Calculated properties

Crystal & Space group & Case & Theory & Result & measured \\
\hline
Ge1 O6 Pa2 & P-1 & - & r2SCAN+rVV10 & total magnetic moment per atom 0.0 μB per atom & - \\
B1 Ge3 Nb5 & Pnma & O interstitial (O_i) & DFT (r2SCAN) & binding energy E_b of one inserted O atom 1.49 eV; ΔV on adding one O atom 7.1 Å^3; change in total cell magnetisation on addition of one oxygen atom 0.00 μB & - \\
As1 Cu6 Mg4 O12 Ta1 & C2/m & - & DFT (r2SCAN) & mass per unit volume 5.64 g/cm^3; signed distance to the hull of all other phases (positive above) 17 meV per atom; atomisation energy per atom 4.99 eV per atom & - \\
CuCdZnTe3 & Cm & - & r2SCAN+rVV10 & bulk elastic modulus 52 GPa & - \\
L10 FePd & - & - & DFT (r2SCAN) & modulus of rigidity 73 GPa; E-modulus 193 GPa & - \\
B3 C3 Mg2 & P6_3/mcm & compare: mixture & BEEF-vdW against the same mixture & formation energy from competing phases (BEEF-vdW) 80 meV per atom & - \\
B2 Fe7 & Cmmm & - & DFT (r2SCAN) & volume per atom 10 Å³/atom & - \\
H1 O5 Ti1 V1 & P2_1/c & - & r2SCAN+U & total magnetic moment per atom 0.0 μB per atom & - \\
Al1 Ca15 Cd1 In31 O64 & R3m & - & DFT (r2SCAN) & total magnetic moment per atom 0.0 μB per atom & - \\
V2 W1 & I4/mmm & - & DFT (r2SCAN) & heat of formation -0.1 eV per atom & - \\
Br3 Ge1 Rb1 & R3m & - & HSE06+D3 & theoretical E_g (direct) 1.20 eV; theoretical SOC-corrected band gap 1.11 eV; mass per unit volume 3.98 g/cm^3; signed distance to the hull of all other phases (positive above) 19 meV per atom & Br3 Ge1 Rb1 (perovskite): band gap = 2.74 eV \\
I1 K1 O16 Sr7 Te1 V4 & P1 & - & HSEsol & volume per atom 18 Å³/atom & - \\
Y16AuGa15O48 & P-1 & - & r2SCANh & heat of formation -2.9 eV per atom & - \\
Lu1 N1 O2 Si1 & C2/c & - & DFT (r2SCAN) & heat of formation -2.8 eV per atom & - \\
Cd1 Pb1 Pd1 Pt1 & Cmcm & - & DFT (r2SCAN) & bulk elastic modulus 114 GPa & - \\
Cs1 Te3 Th2 & P-3m1 & - & DFT (r2SCAN) & heat of formation -1.4 eV per atom & - \\
Cl1 Ga1 Te3 Ti1 & P-3m1 & (0001) facet & r2SCAN+D4 & E_surf 0.1 J m⁻² & - \\
Cs2 O1 & Fd-3m & - & r2SCAN+rVV10 & mass per unit volume 4.87 g/cm^3; signed distance to the hull of all other phases (positive above) -150 meV per atom; atomisation energy per atom 2.66 eV per atom & Cs2 O1 (R-3m): cohesive energy = 723 kJ/mol (atomization energy of the solid, per formula unit); Cs2 O1 (hexagonal, R-3m): density = 4.65 g/cm³ (298 K) \\
K2NiF4-type Ca2GeO4 & - & - & DFT (r2SCAN) & mass per unit volume 4.42 g/cm^3; signed distance to the hull of all other phases (positive above) 99 meV per atom; atomisation energy per atom 5.48 eV per atom & density = 4.42 g/cm³ (K2NiF4 type, 298 K, X-ray density, X-ray powder diffraction) \\
Cu1 Nb5 Sn4 & P4/mmm & - & r2SCAN+rVV10 & volume per atom 20 Å³/atom & - \\
Ba1 Ge1 O5 Sr2 & I4/mcm & (101) facet & DFT (r2SCAN) & ionization potential (IP) 4.6 eV & - \\
N4 Nb1 Ti2 & Cmmm & - & DFT (PBEsol) & total magnetic moment per atom 0.0 μB per atom & - \\
Hf2 La1 Na1 O6 & Pmn2_1 & neutral O vacancy defect (Vac_O), O-rich & DFT (r2SCAN) & defect formation energy 6.9 eV & - \\
Al1 Si1 Ti1 & P4/nmm & - & DFT (r2SCAN) & volume per atom 16 Å³/atom & - \\